{"compound": "CdHg2S4Zn", "space_group": "P2, monoclinic", "system": "temperature: 300, doping: 19", "method": "r2SCAN meta-GGA", "complexity factor with 10¹⁹ electrons per cm³ at 300 K": 0.7, "ratio of the best axis's peak power factor with electrons at 300 K to the worst axis's at that doping": 1.4, "complexity factor with 10¹⁹ holes per cm³ at 300 K": 1.4, "ratio of the best axis's peak power factor with holes at 300 K to the worst axis's at that doping": 8.3}